Calculated properties

Task: estimate the optB88-vdW result for K$_2$TaNbO$_6$ (P4mm) (under uniaxial strain of +1.5% in the [100] direction, other dimensions fixed).
Answer: CBM effective mass 0.41 m0